Calculated properties

MnFeSb (space group No. 189) / DFT-LDA / density of states within about 0.4 eV of the Fermi level: 0.818 states/eV per atom / spin polarisation near the Fermi level: -33.26 % / largest spin moment on one atom: 3.099 μB
WC (tungsten carbide), (11-20) thin film, about 9 Å thick / DFT (r2SCAN) / density of states within about 0.2 eV of the Fermi level: 0.429 states/eV per atom
NiS2 (space group Pnma), (001) surface, 8.3 Å film / DFT (PBE) / work function: 5.08 eV
Fe₂CoNi (space group No. 63) / PET-OMat-S (machine-learned potential) / volume: 11.4 Å³ per atom
BiRuO₃ (space group No. 161), tin incorporated on the bismuth sublattice (Sn(Bi)), 1 in 6 / DFT (PBEsol) (remark: doubtful) / density of states within about 0.4 eV of the Fermi level: 0.531 states/eV per atom
WMo3 (space group Cmmm), (010) surface, 4.4 Å film / WC / work function: 4.24 eV
hcp rhodium metal (space group No. 194), (11-20) surface plane, 6.8 Å film / DFT-LDA (remark: doubtful: it includes the strain energy of another functional's geometry) / surface energy: 3.01 J/m²
willemite-II silicon nitride, gallium incorporated on the silicon sublattice (Ga(Si)), 1 in 12 / HSE03 / calculated widest gap near the Fermi level: 4.846 eV / calculated gap between filled and empty levels: 0.000 eV / net spin moment of the cell: 1 μB / largest spin moment on one atom: 0.083 μB [lab value: undoped Si3N4 (amorphous): band gap 5.0 eV (stoichiometric)]
HfTiSSe3 (space group P3m1), neutral Ti interstitial, 24-atom cell / PBE+D3(BJ) / largest shift of a host atom: 0.118 Å
LiInO2 (space group I41/amd), (100) surface, 10.8 Å film / DFT (r2SCAN) / surface energy: 0.90 J/m²
NbPb2 (space group P6222), Mo substituting for Nb, 16.7% Mo / DFT (r2SCAN) / lattice constant a: 5.605 Å / lattice constant c: 7.604 Å / mean distance from the doped site to its 10 nearest neighbours: 3.126 Å / change in volume per atom: -0.721 %
TiSn₄S₁₀ (space group No. 12) / PET-MAD-S 1.6+D3(BJ) (machine-learned potential) / shear modulus (Hill average): 22.39 GPa / Young's modulus (Hill average): 56.21 GPa / Poisson's ratio (Hill average): 0.255
GaTa₄Se₈ (space group No. 216) / DFT (PBEsol) / density of states within about 0.4 eV of the Fermi level: 0.402 states/eV per atom
Mg₂Pb (magnesium plumbide) (space group No. 164), (10-10) surface plane, 8.8 Å film / DFT (r2SCAN) / work function: 3.75 eV
C15 NaPt₂, neutral oxygen at an interstitial site (Oᵢ), 24-atom cell / DFT (r2SCAN) / density of states within about 0.4 eV of the Fermi level: 0.408 states/eV per atom
Hf₂Ge (space group No. 140), zirconium incorporated on the hafnium sublattice (Zr(Hf)), 25% Zr / DFT (PBEsol) / density of states within about 0.4 eV of the Fermi level: 0.462 states/eV per atom